DFT results

transition-state theory on optB88-vdW//r²SCAN+rVV10 predicts that trimethylindium adsorbed on amorphous SiO2 with 4.1 OH per 100 Å² of surface (1.45 nm² supercell) (remark: not checked against measurements; one patch of a glass that a learned potential made; the slab has a lower form) has an Arrhenius activation energy of molecular desorption at 250 °C of 0.70 eV, a log10 of the rate constant for non-dissociative desorption in s⁻¹ at 150 °C of 9.6, a log10 of the rate constant for non-dissociative desorption in s⁻¹ at 250 °C of 11.2, a log10 of the rate constant for non-dissociative desorption in s⁻¹ at 350 °C of 12.3 and a log10 of the rate constant for non-dissociative desorption in s⁻¹ at 450 °C of 13.0.